First-principles data

| formula | space group | system | functional | remark | result |
|---|---|---|---|---|---|
| monoclinic O2Zr | - | W_Zr defect, charge +1, spin 1/2, about C1 symmetry, nucleus: Zr with 7 O at 2.05 to 2.27 Å, 3.44 Å from the atom with the most spin | HSE06 | - | local spin population from Voronoi analysis 0.007 electrons; net s-electron spin within the atom's projector augmented-wave sphere 0.003 electrons; p-projected spin magnetization within the atom's PAW sphere 0.001 electrons; Nd↑ − Nd↓ in the atom's PAW sphere 0.004 electrons |
| MgO | Fm-3m | Ga_Mg–Ti_Mg pair, charge 0, spin 1/2, about C2v symmetry, nucleus: Ti with 6 O at 2.05 to 2.34 Å, part of the defect and with the most spin | DD-PBE0 on HSE06 geometries | this charge is never the stable one | local spin population from Voronoi analysis 1.013 electrons |
| 4H-SiC | P63mc | Be on Si's site next to F on C's site, 4H polytype, charge 0, spin 1/2, on the hexagonal site of Si and the quasi-cubic site of C, about C1 symmetry, nucleus: F with 2 Si at 1.85 Å, part of the defect, 2.58 Å from the atom with the most spin | r2SCAN on HSE06 geometries | this charge is never the stable one | local spin population from Voronoi analysis 0.110 electrons |
| alpha-quartz GeO2 | P3121 | Al on Ge's site next to P on Ge's site, charge +1, spin 1/2, about C1 symmetry, nucleus: Al with 4 O at 1.69 to 1.85 Å, part of the defect, 1.85 Å from the atom with the most spin | HSE06 | HSE06, which gave the structure, may spread the hole too far | local spin population from Voronoi analysis -0.013 electrons; net s-electron spin within the atom's projector augmented-wave sphere -0.003 electrons; p-projected spin magnetization within the atom's PAW sphere -0.007 electrons; Nd↑ − Nd↓ in the atom's PAW sphere -0.003 electrons |
| hafnon (HfO4Si) | - | Al_Si–N_O pair, charge +3, spin 1/2, about C1 symmetry, nucleus: Hf with 8 O at 2.07 to 2.64 Å, 3.44 Å from the atom with the most spin | DD-PBE0 on HSE06 geometries | - | local spin population from Voronoi analysis 0.010 electrons |
| zinc-blende GaP | F-43m | Li_Ga defect, charge -1, spin 1/2, about C3v symmetry, nucleus: P with 3 Ga at 2.31 to 2.33 Å and 1 Li at 2.33 Å, 3.94 Å from the atom with the most spin, mean of 3 alike | DD-PBE0 on HSE06 geometries | - | local spin population from Voronoi analysis 0.035 electrons |
| wurtzite GaN | - | Au_i defect, charge +2, spin 1/2, about Cs symmetry, nucleus: Au with 2 N at 1.90 to 2.08 Å and 2 Ga at 2.33 to 2.42 Å, part of the defect, 1.9 Å from the atom with the most spin | HSE06 | - | local spin population from Voronoi analysis 0.101 electrons; net s-electron spin within the atom's projector augmented-wave sphere -0.007 electrons; p-projected spin magnetization within the atom's PAW sphere -0.001 electrons; Nd↑ − Nd↓ in the atom's PAW sphere 0.103 electrons |
| monoclinic HfO2 | - | Br_O defect, charge +2, spin 1/2, on the O site with 3 Hf at a mean 2.08 Å, about C1 symmetry, nucleus: Hf with 7 O at 2.06 to 2.31 Å and 1 Br at 2.86 Å, 2.17 Å from the atom with the most spin | PBEsol on HSE06 geometries | this charge is never the stable one | local spin population from Voronoi analysis -0.005 electrons |
| c-Si | - | Te_Si–V_Si pair, charge 0, spin 1, about C3v symmetry, nucleus: Si with 3 Si at 2.35 to 2.37 Å, with the most spin, mean of 3 alike | HSE06 | the ground state is unsure | local spin population from Voronoi analysis 0.371 electrons; net s-electron spin within the atom's projector augmented-wave sphere 0.046 electrons; p-projected spin magnetization within the atom's PAW sphere 0.116 electrons; Nd↑ − Nd↓ in the atom's PAW sphere 0.001 electrons |
| HfO4Zr | Pc | Ta_Hf–V_O pair, polar orthorhombic phase, Hf and Zr in alternate (001) planes, charge -2, spin 1/2, on the O site with 1 Hf and 2 Zr at a mean 2.11 Å, about C1 symmetry, nucleus: Hf with 7 O at 2.05 to 2.27 Å, 3.45 Å from the atom with the most spin | DD-PBE0 on HSE06 geometries | - | local spin population from Voronoi analysis 0.001 electrons |
| zinc-blende InP | - | In_P defect, charge +1, spin 3/2, about Td symmetry, nucleus: In with 4 In at 2.84 to 2.85 Å, part of the defect and with the most spin | DD-PBE0 on HSE06 geometries | - | local spin population from Voronoi analysis 0.874 electrons |
| beta-N4Si3 | P63/m | Mg_Si–O_i pair, charge -1, spin 1/2, about Cs symmetry, nucleus: Si with 4 N at 1.71 to 1.79 Å, 2.5 Å from the atom with the most spin, mean of 2 alike | r2SCAN on HSE06 geometries | - | local spin population from Voronoi analysis 0.008 electrons |
| wurtzite AlN | - | Si_Al–Zr_Al pair, charge +1, spin 1/2, about C1 symmetry, nucleus: Zr with 5 N at 2.03 to 2.73 Å, part of the defect and with the most spin | HSE06 | - | local spin population from Voronoi analysis 0.615 electrons; net s-electron spin within the atom's projector augmented-wave sphere 0.041 electrons; p-projected spin magnetization within the atom's PAW sphere -0.002 electrons; Nd↑ − Nd↓ in the atom's PAW sphere 0.428 electrons; f-orbital spin population in the atom's PAW sphere 0.001 electrons |
| diamond-cubic Ge | Fd-3m | N_Ge–V_Ge pair, at the measured lattice, charge -2, spin 1/2, about Cs symmetry, nucleus: Ge with 4 Ge at 2.46 to 2.50 Å, 4.44 Å from the atom with the most spin, mean of 2 alike | r2SCAN on HSE06 geometries | probably depends on the cell's size; sensitive to the k-mesh | local spin population from Voronoi analysis 0.016 electrons |
| cubic diamond (C) | - | Mg_C–V_C pair, charge -1, spin 3/2, about C2h symmetry, nucleus: C with 4 C at 1.54 to 1.55 Å, 2.42 Å from the atom with the most spin, mean of 4 alike | r2SCAN on HSE06 geometries | the ground state is unsure | local spin population from Voronoi analysis 0.032 electrons |
| rutile TiO2 | P42/mnm | Pd on Ti's site, charge -1, spin 1/2, about D2h symmetry, nucleus: Ti with 6 O at 1.87 to 2.00 Å, 3.58 Å from the atom with the most spin, mean of 4 alike | DD-PBE0 on HSE06 geometries | - | local spin population from Voronoi analysis 0.033 electrons |
| zinc-blende SiGe | F-43m | P on Ge's site next to Sb on Si's site, an ordered alloy, charge +1, spin 1/2, about C3v symmetry, nucleus: Ge with 4 Si at 2.39 to 2.40 Å, 8.19 Å from the atom with the most spin, mean of 3 alike | r2SCAN on HSE06 geometries | - | local spin population from Voronoi analysis 0.014 electrons |
| α-Al2O3 | R-3c | Ir_Al defect, charge +3, spin 3/2, about C3 symmetry, nucleus: Ir with 6 O at 1.87 to 1.94 Å, part of the defect and with the most spin | DD-PBE0 on HSE06 geometries | - | local spin population from Voronoi analysis 1.622 electrons |
| beta-Ga2O3 | C2/m | Mg on Ga's site next to Si on Ga's site, charge +1, spin 1/2, on the Ga site with 4 O at a mean 1.84 Å and the Ga site with 6 O at a mean 2.00 Å, about C1 symmetry, nucleus: Si with 4 O at 1.64 to 1.66 Å, part of the defect, 4.48 Å from the atom with the most spin | HSE06 | - | local spin population from Voronoi analysis 0.000 electrons |
| rutile SnO2 | P42/mnm | Cd on Sn's site, charge 0, spin 1, about D2h symmetry, nucleus: Cd with 6 O at 2.12 to 2.15 Å, part of the defect, 2.15 Å from the atom with the most spin | PBEsol on HSE06 geometries | - | local spin population from Voronoi analysis 0.242 electrons |